DFT results

TiNb2B4 (Immm) by r²SCAN => total EPC strength λ 0.197, electron mean free path at room temperature 20.20 nm
Pt5InSi (P4/mmm) by r²SCAN => crystal density 16.69 g/cm^3, mean NN distance 2.550 Å, length of lattice vector a 3.959 Å, c-axis lattice parameter 7.099 Å, average nearest-neighbor distance at the 8-coordinate Si site 2.450 Å
TiMoNi2Zn2 (P-3m1) by PBEsol => atomic volume 12.7 Å^3/atom
MgTiO3 (Cmcm), using the MgSiO3 cell parameters by rigid-ion Morse (force field) => lowest zone-centre optic mode frequency (negative when imaginary) 134.9 cm-1